Simulation summary

Task: estimate the r2SCAN result for ordered BiIn0.5Ga0.5O3 (space group P2_1/c, no. 14).
Answer: unsigned quadrupole coupling constant (QCC) of In 60.2 MHz, highest NQR transition frequency for In 9.61 MHz, electric field gradient V_zz at Ga 0.99 ×10²¹ V/m², asymmetry parameter of the electric field gradient at Ga 0.80, unsigned quadrupole coupling constant (QCC) of Ga 4.08 MHz and highest NQR transition frequency for Ga 2.25 MHz

Q: What does r²SCAN+rVV10 give for CdC5ONH5Cl2 (space group C2/c, no. 15)?
A: The unsigned quadrupole coupling constant (QCC) of Cl is 12.6 MHz and the highest NQR transition frequency for Cl is 6.33 MHz.

Q: What does r2SCAN give for ScHfAl2 (space group Cmmm)?
A: The unsigned quadrupole coupling constant (QCC) of Hf is 865 MHz, the highest NQR transition frequency for Hf is 183 MHz, the electric field gradient V_zz at Al is -2.52 ×10²¹ V/m², the asymmetry parameter of the electric field gradient at Al is 0.10, the unsigned quadrupole coupling constant (QCC) of Al is 8.94 MHz and the highest NQR transition frequency for Al is 2.68 MHz.

Task: estimate the r2SCAN result for Mg2CoIrAs2 (space group Ibam).
Answer: unsigned quadrupole coupling constant (QCC) of Co 15.0 MHz, highest NQR transition frequency for Co 2.93 MHz, electric field gradient V_zz at As -11.7 ×10²¹ V/m², asymmetry parameter of the electric field gradient at As 0.01, unsigned quadrupole coupling constant (QCC) of As 88.1 MHz and highest NQR transition frequency for As 44.0 MHz

Q: What does r2SCAN give for Ti10BBi6 (space group P-31m, no. 162)?
A: The unsigned quadrupole coupling constant (QCC) of Bi is 332 MHz and the highest NQR transition frequency for Bi is 52.2 MHz.

Q: What does r2SCAN give for Sc4CoCu2Zn (space group R-3m, no. 166)?
A: The unsigned quadrupole coupling constant (QCC) of Cu is 2.70 MHz, the highest NQR transition frequency for Cu is 1.35 MHz, the electric field gradient V_zz at Zn is -0.40 ×10²¹ V/m², the asymmetry parameter of the electric field gradient at Zn is 0.00, the unsigned quadrupole coupling constant (QCC) of Zn is 1.19 MHz and the highest NQR transition frequency for Zn is 0.358 MHz.

Task: estimate the r2SCAN result for NaNd3GeS7 (space group P6_3, no. 173).
Answer: unsigned quadrupole coupling constant (QCC) of Ge 11.9 MHz and highest NQR transition frequency for Ge 1.98 MHz

Q: What does r2SCAN give for NaRu2P2 (space group I4/mmm)?
A: The unsigned quadrupole coupling constant (QCC) of Ru is 48.1 MHz, the highest NQR transition frequency for Ru is 14.4 MHz, the electric field gradient V_zz at P is 3.95 ×10²¹ V/m² and the asymmetry parameter of the electric field gradient at P is 0.00.

Q: What does r2SCAN give for Ni2Zn3Ge (space group Fd-3m, no. 227)?
A: The unsigned quadrupole coupling constant (QCC) of Zn is 17.6 MHz, the highest NQR transition frequency for Zn is 5.22 MHz, the electric field gradient V_zz at Ge is -13.5 ×10²¹ V/m², the asymmetry parameter of the electric field gradient at Ge is 0.00, the unsigned quadrupole coupling constant (QCC) of Ge is 63.9 MHz and the highest NQR transition frequency for Ge is 10.6 MHz.

Task: estimate the r2SCAN result for La6CoNiIn2 (space group P-1, no. 2).
Answer: unsigned quadrupole coupling constant (QCC) of Ni 20.4 MHz, highest NQR transition frequency for Ni 10.2 MHz, electric field gradient V_zz at In -2.02 ×10²¹ V/m², asymmetry parameter of the electric field gradient at In 0.79, unsigned quadrupole coupling constant (QCC) of In 37.7 MHz and highest NQR transition frequency for In 5.96 MHz

Q: What does r2SCAN give for TaV2Ru3 (space group P4/mmm, no. 123)?
A: The unsigned quadrupole coupling constant (QCC) of V is 1.97 MHz and the highest NQR transition frequency for V is 0.422 MHz.

Task: estimate the r²SCAN+rVV10 result for NiMnTeS (space group R3m, no. 160).
Answer: unsigned quadrupole coupling constant (QCC) of S 3.94 MHz and highest NQR transition frequency for S 1.97 MHz

Q: What does r2SCAN give for β-SrHfS3?
A: The unsigned quadrupole coupling constant (QCC) of Hf is 343 MHz and the highest NQR transition frequency for Hf is 72.1 MHz.

Q: What does r2SCAN give for Co4Ni (space group I4/m)?
A: The unsigned quadrupole coupling constant (QCC) of Ni is 0.408 MHz and the highest NQR transition frequency for Ni is 0.204 MHz.

Task: estimate the r2SCAN result for Mg2Pt4ZnSi3 (space group P-4m2, no. 115).
Answer: unsigned quadrupole coupling constant (QCC) of Zn 6.08 MHz and highest NQR transition frequency for Zn 1.82 MHz

Q: What does r2SCAN give for LaTi2Ir2 (space group I4/mmm, no. 139)?
A: The unsigned quadrupole coupling constant (QCC) of Ti is 23.2 MHz and the highest NQR transition frequency for Ti is 4.98 MHz.

Task: estimate the r²SCAN+rVV10 result for Hg2In2ZrCl6 (space group C2/m, no. 12).
Answer: unsigned quadrupole coupling constant (QCC) of Zr 9.51 MHz and highest NQR transition frequency for Zr 2.68 MHz

Q: What does r²SCAN+rVV10 give for Tl2SnAs2O6 (space group P-3m1, no. 164)?
A: The unsigned quadrupole coupling constant (QCC) of As is 177 MHz, the highest NQR transition frequency for As is 88.4 MHz, the electric field gradient V_zz at O is 8.81 ×10²¹ V/m², the asymmetry parameter of the electric field gradient at O is 0.72, the unsigned quadrupole coupling constant (QCC) of O is 5.45 MHz and the highest NQR transition frequency for O is 1.51 MHz.

Task: estimate the r²SCAN+rVV10 result for Cs3Bi2Br6Cl3 (space group P-3m1, no. 164).
Answer: unsigned quadrupole coupling constant (QCC) of Br 198 MHz, highest NQR transition frequency for Br 99.2 MHz, electric field gradient V_zz at Cl 10.3 ×10²¹ V/m², asymmetry parameter of the electric field gradient at Cl 0.01, unsigned quadrupole coupling constant (QCC) of Cl 20.3 MHz and highest NQR transition frequency for Cl 10.1 MHz

Task: estimate the r2SCAN result for AcCdSbO (space group P4/nmm, no. 129).
Answer: unsigned quadrupole coupling constant (QCC) of Sb 103 MHz, highest NQR transition frequency for Sb 31.0 MHz, electric field gradient V_zz at O -0.21 ×10²¹ V/m², asymmetry parameter of the electric field gradient at O 0.00, unsigned quadrupole coupling constant (QCC) of O 0.129 MHz and highest NQR transition frequency for O 0.039 MHz

Q: What does r2SCAN give for Hf4SnC2S (space group P-6m2, no. 187)?
A: The unsigned quadrupole coupling constant (QCC) of S is 5.59 MHz and the highest NQR transition frequency for S is 2.79 MHz.

Task: estimate the r2SCAN result for K2ThF6 (space group Immm, no. 71).
Answer: unsigned quadrupole coupling constant (QCC) of Th 1905 MHz and highest NQR transition frequency for Th 507 MHz

Q: What does r²SCAN+rVV10 give for C7H8ClNO3S (space group Cc, no. 9)?
A: The unsigned quadrupole coupling constant (QCC) of S is 1.87 MHz, the highest NQR transition frequency for S is 0.942 MHz, the electric field gradient V_zz at Cl is 34.4 ×10²¹ V/m², the asymmetry parameter of the electric field gradient at Cl is 0.13, the unsigned quadrupole coupling constant (QCC) of Cl is 68.0 MHz and the highest NQR transition frequency for Cl is 34.1 MHz.

Task: estimate the r²SCAN+rVV10 result for K2CaMgBi2 (space group P-4m2, no. 115).
Answer: unsigned quadrupole coupling constant (QCC) of Ca 0.383 MHz, highest NQR transition frequency for Ca 0.082 MHz, electric field gradient V_zz at Mg 0.64 ×10²¹ V/m², asymmetry parameter of the electric field gradient at Mg 0.00, unsigned quadrupole coupling constant (QCC) of Mg 3.07 MHz and highest NQR transition frequency for Mg 0.922 MHz

Q: What does r2SCAN give for La2ZrIr4Ge3 (space group P-4m2, no. 115)?
A: The unsigned quadrupole coupling constant (QCC) of Zr is 19.6 MHz and the highest NQR transition frequency for Zr is 5.88 MHz.

Q: What does r²SCAN+U give for Ni(O2)F (space group C222_1, no. 20)?
A: The unsigned quadrupole coupling constant (QCC) of O is 13.8 MHz, the highest NQR transition frequency for O is 3.99 MHz, the electric field gradient V_zz at F is 11.0 ×10²¹ V/m² and the asymmetry parameter of the electric field gradient at F is 0.41.

Task: estimate the r2SCAN result for ScRuIn2 (space group Cmcm, no. 63).
Answer: unsigned quadrupole coupling constant (QCC) of Ru 88.9 MHz, highest NQR transition frequency for Ru 26.5 MHz, electric field gradient V_zz at In -13.7 ×10²¹ V/m², asymmetry parameter of the electric field gradient at In 0.03, unsigned quadrupole coupling constant (QCC) of In 255 MHz and highest NQR transition frequency for In 42.6 MHz

Q: What does r2SCAN give for Y5RuGe2 (space group Pnma, no. 62)?
A: The unsigned quadrupole coupling constant (QCC) of Ge is 23.2 MHz and the highest NQR transition frequency for Ge is 3.82 MHz.

Q: What does r²SCAN+rVV10 give for GaSbS3 (space group P21/c)?
A: The unsigned quadrupole coupling constant (QCC) of Sb is 321 MHz and the highest NQR transition frequency for Sb is 92.7 MHz.

Q: What does r2SCAN give for TiNi2Pt (space group Cmcm)?
A: The unsigned quadrupole coupling constant (QCC) of Ni is 9.06 MHz and the highest NQR transition frequency for Ni is 4.68 MHz.

Task: estimate the r2SCAN result for Rb3Ge2TaO8 (space group P-3m1, no. 164).
Answer: unsigned quadrupole coupling constant (QCC) of Ta 498 MHz and highest NQR transition frequency for Ta 107 MHz

Q: What does r2SCAN give for YFeAl2 (space group Cmcm, no. 63)?
A: The unsigned quadrupole coupling constant (QCC) of Al is 7.92 MHz and the highest NQR transition frequency for Al is 2.37 MHz.